DFT results

formula	symmetry	system	method	remark	surface energy [J/m2]
Pd2In	Pnma	(010) surface, 6.3 Å film	MS-B86bl	doubtful: it includes the strain energy of another functional's geometry	1.27
Tl2MgSiSe4	#121	(100) surface, 7.9 Å thick	LAK	doubtful: it includes the strain energy of another functional's geometry	0.20
LuCsTe2	#194	(11-20) surface, 4.4 Å thick	DFT (PBEsol)	-	0.29
UN2	Fm-3m	(111) surface, 12.1 Å film	r2SCAN meta-GGA	-	1.20
half-Heusler SnCoTa	-	(110) surface, 6.2 Å thick	DFT (PBEsol)	-	2.49
GaLa6Sb2	#189	(10-10) surface, 14.7 Å thick	HISS	doubtful: it includes the strain energy of another functional's geometry	0.72
RuWGe2	#225	(110) surface, 4.3 Å thick	HSE06 hybrid DFT	doubtful: it includes the strain energy of another functional's geometry	1.01
ScBaAs	#129	(101) surface, 15.9 Å thick	BEEF-vdW	doubtful: it includes the strain energy of another functional's geometry	0.78
La2Sr	#164	(10-11) surface, 15.5 Å thick	SevenNet-0 (machine-learned potential)	-	0.21
AuPt5V4	#123	(110) surface, 5.7 Å thick	r2SCAN+SOC	doubtful: it includes the strain energy of another functional's geometry	2.49
AlAg4	#87	(110) surface, 9.0 Å thick	r2SCAN meta-GGA	-	1.16
ZnTi2N	#63	(001) surface, 4.1 Å thick	DFT (PBEsol)	-	1.84
Ta2La3N6	#139	(101) surface, 11.9 Å thick	PET-MAD-S 1.6 (machine-learned potential)	-	1.27
Ag2Ca3F8	#10	(001) surface, 9.6 Å thick	HSE06 hybrid DFT	-	0.25
Pt2NiCuAl6	P3m1	(11-20) surface, 6.2 Å film	DFT-LDA	doubtful: it includes the strain energy of another functional's geometry	1.79
CoGe2	#140	(101) surface, 9.4 Å thick	DFT-LDA	doubtful: it includes the strain energy of another functional's geometry	1.31